orthorhombic perovskite lanthanum scandate, (1 0 0) slab, 11.5 Å thick; PBEsol; surface energy: 1.15 J/m²
PbSiGe2 (Cm), (010) surface, 10.5 Å film; LDA (remark: doubtful: it includes the strain energy of another functional's geometry); surface energy: 0.93 J/m²
ordered CsCl$_{0.2}$Br$_{0.8}$ (I4/m), (1 0 0) slab, 22.6 Å thick; PBEsol; surface energy: 0.13 J/m²
rock-salt aluminum nitride, (0 0 1) slab, 6.1 Å thick; PET-OMAD-S (machine-learned potential); surface energy: 1.50 J/m²
La$_{2}$SO$_{6}$ (C2/c), (0 0 1) slab, 15.9 Å thick; PBEsol; surface energy: 0.79 J/m²
Ga4AlSb5 (Imm2), (100) surface, 6.6 Å film; r2SCAN; surface energy: 0.61 J/m²
hexagonal indium nitride, (11$\bar{2}$0) slab, 5.3 Å thick; PBEsol; surface energy: 1.50 J/m²
B11 TiCu, (1 1 0) slab, 8.8 Å thick; EAM (force field); surface energy: 1.51 J/m²
lithium silver fluoride LiAgF$_{4}$ (P2$_{1}$/c), (0 0 1) slab, 4.0 Å thick; SevenNet-l3i5 (machine-learned potential); surface energy: 0.16 J/m²
strontium palladium platinum arsenide SrPdPtAs$_{2}$ (P4/nmm), (1 1 0) slab, 4.4 Å thick; PBEsol; surface energy: 0.80 J/m²
HfTiSi2 (Pmc21), (010) surface, 15.3 Å film; r2SCAN (remark: doubtful: it includes the strain energy of another functional's geometry); surface energy: 2.50 J/m²
Mn-Fe compound MnFe$_{3}$ (R$\bar{3}$m), (11$\bar{2}$0) slab, 6.0 Å thick; PET-OMat-S (machine-learned potential); surface energy: 2.60 J/m²
Ga4AlAs5 (I-4), (100) surface, 9.1 Å film; PBEsol (remark: doubtful: it includes the strain energy of another functional's geometry); surface energy: 0.98 J/m²
L12 Pd$_{3}$Au (Pm$\bar{3}$m), (1 1 1) slab, 6.8 Å thick; EAM (force field); surface energy: 1.35 J/m²
rhombohedral nickel subsulfide, (0001) slab, 14.0 Å thick; r²SCAN+rVV10 (remark: doubtful: it includes the strain energy of another functional's geometry); surface energy: 1.70 J/m²
GaHg (P213), (001) surface, 8.6 Å film; PBE; surface energy: 0.09 J/m²